When Hf$_2$Ni$_2$Al (100) (space group P4/mbm, no. 127) (film 10.5 angstroms in thickness) is calculated with PET-OMat-S (machine-learned potential), the surface energy γ is 2.0 J/m².